First-principles data

1. yttrium platinum selenide Y7Pt2Se2 in Imm2, (010)-oriented surface, slab thickness = 7.5 Å: r2SCAN+SOC density of states within about 0.2 eV of the Fermi level 1.113 states/eV per atom
2. cesium copper fluoride CsCuF3 in I4/mcm, (100)-oriented surface, slab thickness = 9.7 Å: PBEsol (remark: doubtful) density of states within about 0.2 eV of the Fermi level 0.225 states/eV per atom
3. Zr-Cu-Ga compound ZrCuGa in Pnma, (010)-oriented surface, slab thickness = 8.3 Å: HSE06 density of states within about 0.2 eV of the Fermi level 0.612 states/eV per atom
4. HfTaS3Se in Pm, sheet, 3 layers: HSEsol density of states within about 0.2 eV of the Fermi level 0.311 states/eV per atom